Computed values

niobium cluster (n = 4) on a bare alpha-phase Al2O3(0001) substrate, lowest flat-lying form / r2SCAN+rVV10 (remark: the flat form isn't level) / minimum intra-cluster Nb-Nb bond length 2.46 angstrom / shortest bond length to surface O 2.13 angstrom / net Bader charge of the cluster 1.60 e / Hirshfeld net spin population N↑ − N↓ of the cluster 1.7 μ_B / adhesion energy relative to the free cluster frozen in its supported geometry (positive = bound) 8.59 eV